Within r²SCAN on r²SCAN+rVV10 geometries, intact adsorbed HNMe2 on amorphous SiO2 with 4.1 F per nm² (coverage 0.69 per nm²) (remark: one small patch, and a learned potential made the glass; the surface is metastable, as it has a lower form) is found to have a shift of the vacuum level by the adsorbate (relative to the adsorbate-free surface) of -0.99 eV.

An N atom (bonded to 2 C and Zr; one of 2 alike) of intact adsorbed ZrCp(NMe2)3 on fluorinated monoclinic HfO$_2$(-111) surface (18.3 F/nm²) (surface coverage 0.76 nm⁻²) was studied in r²SCAN on r²SCAN+rVV10 geometries (remark: the surface is metastable, as it has a lower form; partly dissociated, with a bond stretched by over 18%; a bond of the surface opens), where its Bader charge of N (ground state) equals -1.28 e, its Bader charge of N (with the core hole, counting its charge) equals -1.21 e, its adsorbate's gain of Bader electrons with the core hole (which overstates the charge transfer) equals 0.11 and its range of the initial-state N 1s shifts over the like atoms (highest less lowest) equals 0.26 eV.

Within LAK on r²SCAN geometries, a Ga atom (neighbours O at 1.85, 1.85 and 1.88 Å; nearest metal Ga at 2.78 Å; 1.86 Å from the defect) with the most spin in its sphere at an O vacancy holding one H (charge 0; as H on metal; the missing O was bonded to 1 Ga and 2 Zn; nearest metals Zn at 1.8 Å, Ga at 1.9 Å, Zn at 2.0 Å, Zn at 2.7 Å and Zn at 3.3 Å) in amorphous InGaZnO4 (remark: not checked against measurements; a learned potential made the glass; it may ionize in a larger cell; the isotropic part lacks core polarization; this form is never the stable one in HSE06) is found to have an isotropic ⁶⁹Ga hyperfine coupling of 2579 MHz, a principal ⁶⁹Ga hyperfine value (smallest in size) of 2498 MHz, a principal ⁶⁹Ga hyperfine value (middle in size) of 2498 MHz and a principal ⁶⁹Ga hyperfine value (largest in size) of 2740 MHz.

Si on Hf's site near the interface of Hf0.5Zr0.5O2/SiO2 on Si(001) (in amorphous Hf$_{0.5}$Zr$_{0.5}$O$_2$, 0.9 Å from the first SiO$_2$/Hf$_{0.5}$Zr$_{0.5}$O$_2$ interface (interface 2), site coordinated by 6 O) was studied in DFT-r2SCAN (remark: one site in one model; one charge is only metastable; the glass itself may hold the carrier; not converged with the cell's size; the same calculation in HSE06 missed its lab check), where its transition level above valence band of Si (0/-1) equals 1.68 eV.

C on O's site next to Mg on Zr's site in monoclinic ZrO2 (P21/c) (charge +1, spin 1/2, on the O site with 3 Zr at a mean 2.09 Å, about C1 symmetry, nucleus: Zr with 7 O at 2.05 to 2.30 Å, 3.0 Å from the atom with the most spin) was studied in r²SCAN on HSE06 geometries (remark: this charge is never the stable one; the isotropic part lacks core polarization; in a test radical the isotropic part was over 25% off the all-electron value), where its axial ⁹¹Zr hyperfine coupling b (A∥ = a + 2b) equals -3.11 MHz.

Within HSE06 band edges on the r²SCAN+rVV10 line-up, a shorted metal-ferroelectric-metal structure of Pca2_1 Hf$_{0.5}$Zr$_{0.5}$O$_2$(001) with W(110) as top and bottom electrodes (8 cation planes thick, ordered alloy, bcc W strained to fit the film, abrupt single-domain model, polarization relative to cubic fluorite, Pt replacing the metal in the top electrode's first plane, P pointing toward the top interface) (remark: this method missed its lab check; an electrode reconstructed) is found to have an electron barrier (interface that the polarization points away from) of 2.18 eV, an electron barrier (interface that the polarization points toward) of 3.57 eV, a hole barrier (interface that the polarization points away from) of 3.65 eV and a hole barrier (interface that the polarization points toward) of 2.25 eV.

the reactant complex of the gas-phase protolysis Al(CH3)2Cl + H2O2 → Al(CH3)(OOH)Cl + CH4 (singlet) was studied in r²SCAN-D4//ωB97X-D3(BJ) (remark: not checked against measurements), where its enthalpy at 298 K relative to the separated reactants equals -87.7 kJ/mol.

An O atom (bonded to 2 In and 2 Zn; 3.60 Å from the defect) at an O vacancy (charge 0; the missing O was bonded to 1 In, 1 Ga and 2 Zn; nearest metals Ga at 1.3 Å, Zn at 1.8 Å, Zn at 1.9 Å, In at 2.4 Å and In at 3.3 Å) in amorphous oxide with a metal composition of In:Ga:Zn = 2:3:1 was studied in HSE06 on r²SCAN geometries (remark: such values missed their lab check; a learned potential made the glass), where its quadrupole coupling C_Q of ¹⁷O equals -2.25 MHz.

Within ωB97M-V//ωB97X-D3(BJ), gaseous SbH(tBu)2 (name: bis(tert-butyl)hydridoantimony) (remark: the ion is at best metastable) is found to have a Sb 5p share of the extra electron's orbital in the relaxed anion of 48 %, a C 2p share of the extra electron's orbital in the relaxed anion of 21 %, a H 1s share of the extra electron's orbital in the relaxed anion of 12 %, a C 2s share of the extra electron's orbital in the relaxed anion of 7 %, a share of the extra electron's orbital in the relaxed anion that lies outside the free atoms' occupied shells of 10 % and a root-mean-square radius of the extra electron's orbital in the relaxed anion of 2.4 Å.

Within r²SCAN ΔSCF, the vacancy-H pair (Va$_{\mathrm{O}}$–H$_{\mathrm{i}}$) in tetragonal stannous oxide (charge +1, atom: Sn with 3 O at 2.16 to 2.20 Å, 2.3 Å from the defect) (remark: such values missed their lab check, which had only other elements; the H fills the vacancy) is found to have a core-level Sn 3d binding-energy shift (relative to the perfect crystal) of 0.17 eV, an initial-state part of the Sn 3d shift (relative to the perfect crystal) of 0.34 eV and a final-state (screening) part of the Sn 3d shift (relative to the perfect crystal) of -0.17 eV.

Within ωB97M-V/SMD//B3LYP-D4, the second transition state in the aqueous cleavage of the Si-O bond of Si(CH2CH2CF3)(CH3)2-OSiH3 (a cluster model of a silylated oxide or low-k film) by acid hydrolysis with H3O⁺ (3 further explicit waters, etchant at 1 mol/L, associative path; at this point: Si-O breaks) is found to have a Si-O Wiberg bond order (bond to the leaving group) of 0.18, an intrinsic atomic orbital charge on the central Si of 1.52 e and an intrinsic atomic orbital charge on the leaving O of -0.88 e.

C on Si's site near the interface of SiO2 on Si0.75Ge0.25(001) strained to Si (3.5 Å into the Si0.75Ge0.25 from interface 1) was studied in DFT-HSE06 (remark: one site in one model; shallow levels aren't counted), where its stable charge across the gap of Si0.75Ge0.25 equals 0.00 e.